Mg6GaAl2 (C2/c) by DFT-r2SCAN => electric field gradient (EFG) Vzz at gallium nuclei 7.49 ×10²¹ V/m², Ga quadrupolar asymmetry parameter ηQ 0.23, absolute value of eQV_zz/h at the gallium nucleus 31.0 MHz, highest nuclear quadrupole resonance frequency of gallium 15.6 MHz, electric field gradient (EFG) Vzz at aluminum nuclei -0.81 ×10²¹ V/m², Al quadrupolar asymmetry parameter ηQ 0.70
Ag2CuSnS4 (No. 82) by DFT-r2SCAN => electric field gradient (EFG) Vzz at copper nuclei -0.79 ×10²¹ V/m², Cu quadrupolar asymmetry parameter ηQ 0.00, absolute value of eQV_zz/h at the copper nucleus 4.22 MHz, highest nuclear quadrupole resonance frequency of copper 2.11 MHz, electric field gradient (EFG) Vzz at tin nuclei -0.94 ×10²¹ V/m², Sn quadrupolar asymmetry parameter ηQ 0.00
Ca2RhAg (No. 123) by DFT-r2SCAN => electric field gradient (EFG) Vzz at calcium nuclei -1.70 ×10²¹ V/m², Ca quadrupolar asymmetry parameter ηQ 0.40, absolute value of eQV_zz/h at the calcium nucleus 1.68 MHz, highest nuclear quadrupole resonance frequency of calcium 0.354 MHz, electric field gradient (EFG) Vzz at rhodium nuclei -3.84 ×10²¹ V/m², Rh quadrupolar asymmetry parameter ηQ 0.00
Ba4Cu3In (No. 25) by DFT-r2SCAN => electric field gradient (EFG) Vzz at indium nuclei 4.91 ×10²¹ V/m², In quadrupolar asymmetry parameter ηQ 0.51, absolute value of eQV_zz/h at the indium nucleus 91.6 MHz, highest nuclear quadrupole resonance frequency of indium 14.9 MHz
Cu3Ta7O19 (No. 176) by DFT-r2SCAN => electric field gradient (EFG) Vzz at copper nuclei -8.52 ×10²¹ V/m², Cu quadrupolar asymmetry parameter ηQ 0.41, absolute value of eQV_zz/h at the copper nucleus 45.3 MHz, highest nuclear quadrupole resonance frequency of copper 23.3 MHz
Y2Ni3Cu (No. 194) by DFT-r2SCAN => electric field gradient (EFG) Vzz at copper nuclei -4.07 ×10²¹ V/m², Cu quadrupolar asymmetry parameter ηQ 0.00, absolute value of eQV_zz/h at the copper nucleus 21.6 MHz, highest nuclear quadrupole resonance frequency of copper 10.8 MHz
Cs2KMg2Br7 (No. 139) by r²SCAN+rVV10 => electric field gradient (EFG) Vzz at cesium nuclei -0.48 ×10²¹ V/m², Cs quadrupolar asymmetry parameter ηQ 0.00, absolute value of eQV_zz/h at the cesium nucleus 0.040 MHz, highest nuclear quadrupole resonance frequency of cesium 0.009 MHz, electric field gradient (EFG) Vzz at potassium nuclei 0.104 ×10²¹ V/m², K quadrupolar asymmetry parameter ηQ 0.00
Bi14CrO24 (No. 1) by DFT-r2SCAN => electric field gradient (EFG) Vzz at chromium nuclei 0.98 ×10²¹ V/m², Cr quadrupolar asymmetry parameter ηQ 0.67, absolute value of eQV_zz/h at the chromium nucleus 3.54 MHz, highest nuclear quadrupole resonance frequency of chromium 1.90 MHz
Sr2Pd3AuAs4 (No. 115) by DFT-r2SCAN => electric field gradient (EFG) Vzz at strontium nuclei -0.32 ×10²¹ V/m², Sr quadrupolar asymmetry parameter ηQ 0.18, absolute value of eQV_zz/h at the strontium nucleus 2.37 MHz, highest nuclear quadrupole resonance frequency of strontium 0.394 MHz
C7H8BrCuNO (No. 2) by r²SCAN+rVV10 => electric field gradient (EFG) Vzz at bromine nuclei 26.5 ×10²¹ V/m², Br quadrupolar asymmetry parameter ηQ 0.18, absolute value of eQV_zz/h at the bromine nucleus 197 MHz, highest nuclear quadrupole resonance frequency of bromine 99.3 MHz
In2GaCl3 (No. 2) by r²SCAN+rVV10 => electric field gradient (EFG) Vzz at gallium nuclei -5.68 ×10²¹ V/m², Ga quadrupolar asymmetry parameter ηQ 0.26, absolute value of eQV_zz/h at the gallium nucleus 23.5 MHz, highest nuclear quadrupole resonance frequency of gallium 11.9 MHz
L12 MnPd3 (No. 221) by DFT-r2SCAN => electric field gradient (EFG) Vzz at manganese nuclei -0.14 ×10²¹ V/m², Mn quadrupolar asymmetry parameter ηQ 0.00, absolute value of eQV_zz/h at the manganese nucleus 1.09 MHz, highest nuclear quadrupole resonance frequency of manganese 0.326 MHz, electric field gradient (EFG) Vzz at palladium nuclei -2.50 ×10²¹ V/m², Pd quadrupolar asymmetry parameter ηQ 0.25
SrCoZnP (No. 129) by r²SCAN+rVV10 => electric field gradient (EFG) Vzz at phosphorus nuclei 0.07 ×10²¹ V/m², P quadrupolar asymmetry parameter ηQ 0.00
SrY4Si3O13 (No. 173) by DFT-r2SCAN => electric field gradient (EFG) Vzz at strontium nuclei -5.37 ×10²¹ V/m², Sr quadrupolar asymmetry parameter ηQ 0.00, absolute value of eQV_zz/h at the strontium nucleus 39.6 MHz, highest nuclear quadrupole resonance frequency of strontium 6.60 MHz, electric field gradient (EFG) Vzz at silicon nuclei 0.90 ×10²¹ V/m², Si quadrupolar asymmetry parameter ηQ 0.92
NiPtSn (P21/m) by DFT-r2SCAN => electric field gradient (EFG) Vzz at nickel nuclei 1.13 ×10²¹ V/m², Ni quadrupolar asymmetry parameter ηQ 0.14, absolute value of eQV_zz/h at the nickel nucleus 4.42 MHz, highest nuclear quadrupole resonance frequency of nickel 2.22 MHz, electric field gradient (EFG) Vzz at tin nuclei -7.25 ×10²¹ V/m², Sn quadrupolar asymmetry parameter ηQ 0.40
CrTh3N6 (Cmc21) by DFT-r2SCAN => electric field gradient (EFG) Vzz at chromium nuclei -4.86 ×10²¹ V/m², Cr quadrupolar asymmetry parameter ηQ 0.27, absolute value of eQV_zz/h at the chromium nucleus 17.6 MHz, highest nuclear quadrupole resonance frequency of chromium 8.93 MHz